Computed values

[HSE06 hybrid DFT] N on O's site with added F near the interface of amorphous SiO2 on amorphous InGaZnO4 (model 2), 6.4 Å into the amorphous InGaZnO4 from interface 1 (remark: one site in one model; includes a wider rearrangement of the stack; an unsure charge correction; not checked against measurements): E_b (positive if bound) vs. interstitial F 7.0 Å into amorphous InGaZnO₄, E_F at mid-gap of amorphous InGaZnO₄ = 0.43 eV